Calculated properties

r²SCAN+rVV10 gives a neutral Sb vacancy in Sc6Sb2P (space group P-62m) (27-atom cell) (remark: doubtful: the average over energy may be far from the value at the Fermi level itself, and can even change the other way) an electronic density of states near the Fermi level (within about 0.4 eV) of 1.037 states/eV per atom.
TASK gives neutral Ti_Al in AlTi5Sb2 (space group #15) (32-atom simulation cell) an electronic density of states near the Fermi level (within about 0.4 eV) of 0.855 states/eV per atom.
GGA-PBEsol predicts that neutral Cr_Ag in TaCr3Ag2S8 (space group #166) (28-atom simulation cell) (remark: doubtful: the moment doesn't fit the electron count, so bands are partly filled on this k-mesh) has an electronic density of states near the Fermi level (within about 0.4 eV) of 0.330 states/eV per atom, a spin polarization around the Fermi energy of 23.77 %, a total spin magnetic moment of the cell of 19.9 μ_B and a largest single-site spin moment (m_max) of 3.069 μ_B.
GGA-PBEsol gives Hf_Sc (next to 6 S) in ordered ScSe0.25S0.75 (space group #221) (substituted fraction x = 1/16) an electronic density of states near the Fermi level (within about 0.4 eV) of 0.555 states/eV per atom.
SOGGA predicts that Pt_Pd in AlNi4PdP (space group #123) (substituted fraction x = 1/4) has an electronic density of states near the Fermi level (within about 0.4 eV) of 0.302 states/eV per atom.
r²SCAN gives V substituting for W (site 1 of 5) in TaW5Mo (space group Fmm2) (20% V) an electronic density of states near the Fermi level (within about 0.4 eV) of 0.538 states/eV per atom.
r²SCAN predicts that ZnPtSr (space group #129) has an electronic density of states near the Fermi level (within about 0.4 eV) of 0.330 states/eV per atom.
AM05 gives Sn_Co in full-Heusler AlFeCo2 (substituted fraction x = 1/16) an electronic density of states near the Fermi level (within about 0.4 eV) of 0.655 states/eV per atom, a spin polarization around the Fermi energy of -37.18 %, a total spin magnetic moment of the cell of 39.75 μ_B and a largest single-site spin moment (m_max) of 2.743 μ_B.
r²SCAN gives Cd_Mg in Bi5La3Mg (space group #193) (substituted fraction x = 1/4) an electronic density of states near the Fermi level (within about 0.4 eV) of 0.577 states/eV per atom.
optB88-vdW predicts that Al2AgZr2 (space group #127) has an electronic density of states near the Fermi level (within about 0.4 eV) of 0.535 states/eV per atom.
r²SCAN gives Ni4Co2Fe3Mn (space group #25) an electronic density of states near the Fermi level (within about 0.4 eV) of 0.749 states/eV per atom, a spin polarization around the Fermi energy of -61.19 % and a largest single-site spin moment (m_max) of 3.474 μ_B.
MS-PBEl gives neutral Va_N (next to 3 Ta, 1 Ti and 2 Zr) in ordered Zr0.5Ti0.5TaN2 (space group #25) (32-atom simulation cell) an electronic density of states near the Fermi level (within about 0.4 eV) of 0.364 states/eV per atom.
r²SCAN predicts that a neutral C interstitial in SrGaSi (space group I41md) (30-atom cell) has an electronic density of states near the Fermi level (within about 0.4 eV) of 0.353 states/eV per atom.
MVS predicts that HgGeSe (space group #156) has an electronic density of states near the Fermi level (within about 0.4 eV) of 0.203 states/eV per atom.
PBEsol+SOC predicts that Pb_Sb in AmSb (americium monoantimonide) (space group #166) (substituted fraction x = 1/14) has an electronic density of states near the Fermi level (within about 0.4 eV) of 2.011 states/eV per atom, a total spin magnetic moment of the cell of 0.001 μ_B, a largest single-site spin moment (m_max) of 5.981 μ_B and a largest orbital moment magnitude on any atom of 1.086 μ_B.
GGA-PBEsol gives As_Si in Rh4BaSi4 (space group #87) (substituted fraction x = 1/12) an electronic density of states near the Fermi level (within about 0.4 eV) of 0.334 states/eV per atom.
r²SCAN predicts that Ni_Rh (11-fold site) in Rh6SrSb3As (space group #187) (substituted fraction x = 1/18) has an electronic density of states near the Fermi level (within about 0.4 eV) of 0.453 states/eV per atom.
GGA-PBEsol gives neutral Va_N (site 1 of 2) in ZnY4N3 (space group #194) (48-atom simulation cell) an electronic density of states near the Fermi level (within about 0.4 eV) of 0.498 states/eV per atom.
GGA-PBEsol predicts that Ta2NbTi5C6 (space group #38) has an electronic density of states near the Fermi level (within about 0.4 eV) of 0.336 states/eV per atom and a mixing energy relative to Ti3TaC3 and Nb3TaC3 in the Cmcm structure of -14.05 meV atom⁻¹.
r²SCAN predicts that neutral Va_P (3-fold site) in Ni3Ca2P4 (space group #115) (36-atom simulation cell) has an electronic density of states near the Fermi level (within about 0.4 eV) of 0.495 states/eV per atom.
r²SCAN gives neutral Va_Sr in Sn4AgPt3Sr2 (space group #115) (30-atom simulation cell) an electronic density of states near the Fermi level (within about 0.4 eV) of 0.454 states/eV per atom.
HSE predicts that BiLa2S (space group #166) has an electronic density of states near the Fermi level (within about 0.4 eV) of 0.376 states/eV per atom.
HSE predicts that Sr_Ba in GaPdBa (space group #194) (doped with 12.5% strontium) has an electronic density of states near the Fermi level (within about 0.4 eV) of 0.648 states/eV per atom.
HSE gives CuSrGe3 (space group #42) an electronic density of states near the Fermi level (within about 0.4 eV) of 0.191 states/eV per atom.